* tetragonal TiPd2Zn3 (P4mm, tetragonal): r2SCAN density of states at the Fermi energy 0.42 per eV per atom